| Formula | Space group | Method | Result |
|---|---|---|---|
| ScNiIrZn | Pmmm | DFT-r2SCAN | unscreened plasma energy of free electrons 3.47 eV; least unscreened plasma energy over polarisations 3.14 eV; lowest plasmon 14.62 eV; plasmonic quality −ε1/ε2 at 633 nm 0.28; sunlight absorbed by an opaque piece 38 %; daylight through a 10 nm film 18 % |
| Ag$_{4}$CuPd | C2/m | DFT-r2SCAN | unscreened plasma energy of free electrons 7.80 eV; least unscreened plasma energy over polarisations 7.67 eV; plasmonic quality −ε1/ε2 at 633 nm 1.0; sunlight absorbed by an opaque piece 24 %; daylight through a 10 nm film 41 %; width of hyperbolic range 0.00 eV |
| orthorhombic NdNiO$_{3}$ | - | r²SCAN+U | unscreened plasma energy of free electrons 2.72 eV; sunlight absorbed by an opaque piece 71 %; daylight through a 10 nm film 75 %; width of hyperbolic range 0.00 eV; mean interband ε2 from 800 to 2500 nm 6.4 |
| La2Rh3IrSn4 | P-4m2 | DFT-r2SCAN | unscreened plasma energy of free electrons 3.89 eV; least unscreened plasma energy over polarisations 2.53 eV; lowest plasmon 13.80 eV; sunlight absorbed by an opaque piece 44 %; daylight through a 10 nm film 31 %; width of hyperbolic range 0.00 eV |
| SrPd5P3 | Cmcm | DFT-r2SCAN | unscreened plasma energy of free electrons 2.33 eV; least unscreened plasma energy over polarisations 1.69 eV; lowest plasmon 15.63 eV; plasmonic quality −ε1/ε2 at 633 nm 0.09; sunlight absorbed by an opaque piece 45 %; daylight through a 10 nm film 31 % |
| Mg$_{2}$Ni | Fddd | DFT-r2SCAN | unscreened plasma energy of free electrons 4.64 eV; least unscreened plasma energy over polarisations 3.90 eV; lowest plasmon 11.69 eV; plasmonic quality −ε1/ε2 at 633 nm 0.14; sunlight absorbed by an opaque piece 33 %; daylight through a 10 nm film 22 % |
| Ti4GaGeN2 | P-6m2 | DFT-r2SCAN | unscreened plasma energy of free electrons 4.09 eV; least unscreened plasma energy over polarisations 2.85 eV; lowest plasmon 15.86 eV; sunlight absorbed by an opaque piece 43 %; daylight through a 10 nm film 21 %; width of hyperbolic range 0.00 eV |
| BaIr$_{2}$Sn$_{2}$ | I4/mmm | DFT-r2SCAN | unscreened plasma energy of free electrons 4.50 eV; least unscreened plasma energy over polarisations 4.40 eV; lowest plasmon 12.42 eV; sunlight absorbed by an opaque piece 44 %; daylight through a 10 nm film 28 %; width of hyperbolic range 0.00 eV |
| Au$_{2}$CaZn$_{3}$ | P6/mmm | DFT-r2SCAN | unscreened plasma energy of free electrons 5.14 eV; least unscreened plasma energy over polarisations 4.24 eV; lowest plasmon 4.22 eV; width of clear window above plasmon 0.00 eV; plasmonic quality −ε1/ε2 at 633 nm 2.0; sunlight absorbed by an opaque piece 19 % |
| Ru$_{2}$TiV | P4/mmm | DFT-r2SCAN | unscreened plasma energy of free electrons 5.11 eV; least unscreened plasma energy over polarisations 5.03 eV; lowest plasmon 10.89 eV; sunlight absorbed by an opaque piece 40 %; daylight through a 10 nm film 9 %; width of hyperbolic range 0.00 eV |
| HPtTh | P2$_{1}$/m | DFT-r2SCAN | unscreened plasma energy of free electrons 4.62 eV; least unscreened plasma energy over polarisations 3.78 eV; lowest plasmon 13.89 eV; sunlight absorbed by an opaque piece 50 %; daylight through a 10 nm film 30 %; width of hyperbolic range 0.00 eV |
| CaGa$_{5}$ | Immm | DFT-r2SCAN | unscreened plasma energy of free electrons 6.33 eV; least unscreened plasma energy over polarisations 5.21 eV; lowest plasmon 13.24 eV; plasmonic quality −ε1/ε2 at 633 nm 0.71; sunlight absorbed by an opaque piece 26 %; daylight through a 10 nm film 12 % |
| CuLa$_{2}$Se | Cmcm | r²SCAN+rVV10 | unscreened plasma energy of free electrons 2.87 eV; least unscreened plasma energy over polarisations 1.93 eV; lowest plasmon 11.60 eV; plasmonic quality −ε1/ε2 at 633 nm 0.34; sunlight absorbed by an opaque piece 46 %; daylight through a 10 nm film 54 % |
| Al$_{5}$Ca$_{2}$Cu$_{4}$ | Fmmm | DFT-r2SCAN | unscreened plasma energy of free electrons 4.16 eV; least unscreened plasma energy over polarisations 3.55 eV; lowest plasmon 13.57 eV; plasmonic quality −ε1/ε2 at 633 nm 0.33; sunlight absorbed by an opaque piece 37 %; daylight through a 10 nm film 24 % |
| Ga$_{4}$Ru$_{3}$Sc | Pmma | DFT-r2SCAN | unscreened plasma energy of free electrons 4.09 eV; least unscreened plasma energy over polarisations 3.46 eV; lowest plasmon 18.85 eV; sunlight absorbed by an opaque piece 47 %; daylight through a 10 nm film 23 %; width of hyperbolic range 0.00 eV |
| MoSnTi$_{2}$ | P4/mmm | DFT-r2SCAN | unscreened plasma energy of free electrons 3.36 eV; least unscreened plasma energy over polarisations 3.23 eV; lowest plasmon 14.80 eV; sunlight absorbed by an opaque piece 44 %; daylight through a 10 nm film 16 %; width of hyperbolic range 0.00 eV |
| Mn$_{3}$Rh$_{4}$Sb | I4/mmm | DFT-r2SCAN | unscreened plasma energy of free electrons 3.44 eV; least unscreened plasma energy over polarisations 3.30 eV; lowest plasmon 18.16 eV; sunlight absorbed by an opaque piece 47 %; daylight through a 10 nm film 25 %; width of hyperbolic range 0.00 eV |
| CRh$_{3}$Tb | Pm-3m | DFT-r2SCAN | unscreened plasma energy of free electrons 2.19 eV; lowest plasmon 7.70 eV; sunlight absorbed by an opaque piece 48 %; daylight through a 10 nm film 16 %; mean interband ε2 from 800 to 2500 nm 23 |
| Nb$_{2}$NiPd | P4/mmm | DFT-r2SCAN | unscreened plasma energy of free electrons 6.35 eV; lowest plasmon 14.23 eV; plasmonic quality −ε1/ε2 at 633 nm 0.65; sunlight absorbed by an opaque piece 32 %; daylight through a 10 nm film 22 %; width of hyperbolic range 0.00 eV |
| AlB$_{2}$Ir$_{2}$ | I4/mmm | DFT-r2SCAN | unscreened plasma energy of free electrons 5.64 eV; least unscreened plasma energy over polarisations 3.06 eV; lowest plasmon 23.28 eV; sunlight absorbed by an opaque piece 50 %; daylight through a 10 nm film 54 %; width of hyperbolic range 0.57 eV |
| Ag$_{3}$BaY$_{2}$ | P4/mmm | DFT-r2SCAN | unscreened plasma energy of free electrons 4.25 eV; least unscreened plasma energy over polarisations 2.66 eV; lowest plasmon 10.07 eV; plasmonic quality −ε1/ε2 at 633 nm 0.18; sunlight absorbed by an opaque piece 42 %; daylight through a 10 nm film 49 % |
| Pd$_{6}$PtSi | R-3 | DFT-r2SCAN | unscreened plasma energy of free electrons 3.83 eV; least unscreened plasma energy over polarisations 3.70 eV; plasmonic quality −ε1/ε2 at 633 nm 0.44; sunlight absorbed by an opaque piece 36 %; daylight through a 10 nm film 27 %; width of hyperbolic range 0.00 eV |
| Mg6PtSn2 | Immm | DFT-r2SCAN | unscreened plasma energy of free electrons 4.04 eV; least unscreened plasma energy over polarisations 3.85 eV; lowest plasmon 12.10 eV; plasmonic quality −ε1/ε2 at 633 nm 0.36; sunlight absorbed by an opaque piece 43 %; daylight through a 10 nm film 39 % |
| CuGa$_{2}$Ni | Pnma | DFT-r2SCAN | unscreened plasma energy of free electrons 5.56 eV; least unscreened plasma energy over polarisations 4.36 eV; lowest plasmon 15.31 eV; sunlight absorbed by an opaque piece 39 %; daylight through a 10 nm film 18 %; width of hyperbolic range 0.00 eV |
| CaCuGe | Pnma | DFT-r2SCAN | unscreened plasma energy of free electrons 2.71 eV; least unscreened plasma energy over polarisations 1.63 eV; lowest plasmon 13.73 eV; sunlight absorbed by an opaque piece 52 %; daylight through a 10 nm film 24 %; width of hyperbolic range 0.02 eV |
| IrNi$_{4}$Zr | F-43m | DFT-r2SCAN | unscreened plasma energy of free electrons 3.00 eV; lowest plasmon 15.78 eV; plasmonic quality −ε1/ε2 at 633 nm 0.05; sunlight absorbed by an opaque piece 36 %; daylight through a 10 nm film 17 %; mean interband ε2 from 800 to 2500 nm 68 |
| Pt$_{2}$Sn$_{4}$Sr$_{3}$ | C2/m | DFT-r2SCAN | unscreened plasma energy of free electrons 2.40 eV; least unscreened plasma energy over polarisations 2.01 eV; lowest plasmon 12.31 eV; sunlight absorbed by an opaque piece 48 %; daylight through a 10 nm film 22 %; width of hyperbolic range 0.00 eV |
| La$_{8}$Mg$_{2}$Zn | C2/m | DFT-r2SCAN | unscreened plasma energy of free electrons 2.43 eV; least unscreened plasma energy over polarisations 2.16 eV; lowest plasmon 10.48 eV; plasmonic quality −ε1/ε2 at 633 nm 0.59; sunlight absorbed by an opaque piece 32 %; daylight through a 10 nm film 22 % |
| Ba$_{4}$GePt$_{3}$ | Pmm2 | DFT-r2SCAN | unscreened plasma energy of free electrons 2.24 eV; least unscreened plasma energy over polarisations 1.13 eV; lowest plasmon 8.74 eV; sunlight absorbed by an opaque piece 57 %; daylight through a 10 nm film 36 %; width of hyperbolic range 0.00 eV |
| In2Ga | C2/m | DFT-r2SCAN | unscreened plasma energy of free electrons 9.69 eV; least unscreened plasma energy over polarisations 9.50 eV; lowest plasmon 11.76 eV; plasmonic quality −ε1/ε2 at 633 nm 1.7; sunlight absorbed by an opaque piece 12 %; daylight through a 10 nm film 12 % |
| PdPt$_{6}$Sb$_{2}$ | Immm | DFT-r2SCAN | unscreened plasma energy of free electrons 4.53 eV; least unscreened plasma energy over polarisations 3.13 eV; lowest plasmon 13.37 eV; plasmonic quality −ε1/ε2 at 633 nm 0.28; sunlight absorbed by an opaque piece 38 %; daylight through a 10 nm film 26 % |
| Mg2Cu2In | C2/m | DFT-r2SCAN | unscreened plasma energy of free electrons 6.65 eV; least unscreened plasma energy over polarisations 5.41 eV; lowest plasmon 11.81 eV; plasmonic quality −ε1/ε2 at 633 nm 0.21; sunlight absorbed by an opaque piece 26 %; daylight through a 10 nm film 19 % |